Simulation summary

## intermetallic BaPtSn3 (space group No. 107)
HSE06 results
average volume per atom: 26.9 A^3/atom

## As1 Ge1 Ru2 Sr1 (space group No. 107), +2% biaxial strain in the (001) plane
SCAN results
density of states within about 0.2 eV of the Fermi energy: 0.476 states/eV per atom

## Hf2PdSi2 (hafnium palladium silicide) (space group No. 71), at 1.5 GPa
PBEsol results
average volume per atom: 16.1 A^3/atom

## Ag2 Br2 Hg1 I2 (space group No. 1)
GFN1-xTB (tight binding) results
me*: 0.42 mₑ

## As2 Ge1 Sn1 Te4 Ti4 (space group No. 121)
GAM results
remark: doubtful: it includes the strain energy of another functional's geometry
E_mix (ref. Ti2GeAsTe2 and Ti2SnAsTe2, both P-4m2): 28.49 meV/atom

## intermetallic NbTiMo4 (space group No. 65)
r2SCAN+rVV10 results
density of states within about 0.2 eV of the Fermi energy: 0.558 states/eV per atom

## Nb2Ni4Al3Ge3 (niobium nickel aluminum germanide) (space group No. 139), at 5 GPa
r2SCAN results
cell length a: 3.999 angstrom
lattice parameter c: 19.57 angstrom
density: 7.634 g/cm^3
mean NN distance: 2.521 angstrom
shortest Nb–neighbor distance in the first coordination shell: 2.814 angstrom
largest Nb–ligand distance in the first coordination shell: 2.855 angstrom

## ZrTiB4 (zirconium titanium boride) (space group No. 191), 2 + 2 superlattice
WC results
density of states within about 0.4 eV of the Fermi energy: 0.116 states/eV per atom